compound  space group  case  functional  remark  result  lab value
PtMoTe4  No. 12  -  r²SCAN+rVV10  -  mean atomic volume 26.0 Å^3/atom  -
C22H18B2  No. 14  under 2 GPa  r²SCAN+D4  -  conduction-band effective mass 1.60 m_0  -
Ba4AgAu2Bi  No. 166  -  r2SCAN meta-GGA  -  density ρ 7.368 g/cm^3; mean nearest-neighbour (NN) spacing 3.432 Å; a 5.686 Å; cell length c 30.43 Å; average nearest-neighbor distance at the 14-coordinate Ba site 3.836 Å  -
Ta2VFe3  No. 166  -  r2SCAN meta-GGA  doubtful  elastic modulus C13 108.3 GPa; elastic modulus C33 343.4 GPa; elastic modulus C44 90.83 GPa; largest single-site spin moment (m_max) 2.298 μ_B; orbital magnetic moment of the most magnetic element 0.045 μ_B; Voigt-Reuss-Hill Poisson ratio ν_VRH 0.268  -
Cr3Fe  No. 63  (001) biaxial strain, ε = -1.6%  DFT (PBEsol)  -  magnetic moment per atom 0.41 μB per atom  -
MoMnBr5  C2/c  -  DFT (PBEsol)  -  largest single-site spin moment (m_max) 4.092 μ_B  -
BN  No. 187  +2% strain applied along the [1-100] axis  rev-vdW-DF2  doubtful  harmonic average of the effective mass of holes over crystal directions 1.339 m_0  -
O3-NaCoO2  R-3m  +0.5% uniaxial strain along [1-100]  GLLB-SC  doubtful  harmonic average of the effective mass of holes over crystal directions 3.897 m_0  -
Ti12CO3N2  No. 35  under 2.5 GPa  r2SCAN meta-GGA  -  mean atomic volume 12.2 Å^3/atom  -
PtNi2Si4  No. 166  -  DFT-LDA  -  enthalpy of formation -0.56 eV atom⁻¹  -
Cs2AgBiBr6  Fm-3m  -1.2% biaxial strain in the (001) plane  DFT (PBEsol)  -  harmonic average of the effective mass of holes over crystal directions 0.322 m_0; energy relative to the unstrained structure 1.789 meV/atom; average in-plane stress (σxx + σyy)/2 (tensile > 0) -0.676 GPa  -
MnPt3Ni4  No. 123  (001) biaxial strain, ε = -0.5%  DFT (PBEsol)  not the ground state  a 2.671 Å; cell length c 14.02 Å; density ρ 14.52 g/cm^3; mean nearest-neighbour (NN) spacing 2.556 Å; shortest Pt–neighbor distance in the first coordination shell 2.598 Å; maximum first-shell bond length around platinum 2.671 Å  -
BaSrTi2O6  R3m  -  HISS  -  calculated energy band gap 4.34 eV  Ba0.5Sr0.5TiO3 (alloy, Pm-3m): optical gap 3.2 eV (film, spin-coated at 8000 rpm on Si, annealed at 850 C, Tauc plot from reflectance)
CsGaTe2  No. 40  strained +1.5% in shear between [100] and [001]  optB88-vdW  -  calculated smallest valence-to-conduction band gap at the same k-point 1.585 eV  -
MoO2  No. 160  -  MACE-MPA-0+D3(BJ) (machine-learned potential)  -  bulk modulus 43 GPa  -
Hf4C3O  No. 166  -  SevenNet-0 (machine-learned potential)  -  enthalpy of formation -1.43 eV atom⁻¹  -
Sr2MgPb3  No. 8  -  DFT (PBEsol)  -  enthalpy of formation -0.43 eV atom⁻¹  -
n = 2 Ruddlesden–Popper Sr3Ti2O7  -  +1.5% biaxial strain in (100), no Poisson relaxation  DFT (PBEsol)  -  energy relative to the unstrained structure 5.856 meV/atom; average in-plane stress (σxx + σyy)/2 (tensile > 0) 5.040 GPa  -
YBO2Se  No. 36  -  DFT (PBEsol)  -  conduction-band effective mass 1.45 m_0  -
CsKOsO4  I-4  -  DFT (PBEsol)  -  G_VRH 3.91 GPa; VRH Young's modulus 10.85 GPa; elastic modulus C11 27.41 GPa; elastic modulus C12 11.90 GPa; elastic modulus C13 11.55 GPa  -
cubic LaGaO3  -  -  rev-vdW-DF2  -  enthalpy of formation -2.87 eV atom⁻¹  -
PbC2O4  No. 15  (010) biaxial strain, ε = +1.6%  OFR2  -  calculated smallest valence-to-conduction band gap at the same k-point 2.985 eV  -
Cu6PbWTe8  No. 216  -  PET-OMAD-S (machine-learned potential)  -  bulk modulus 39 GPa  -
BaRhBiO6  No. 162  -  r2SCAN meta-GGA  -  mean atomic volume 16.0 Å^3/atom  -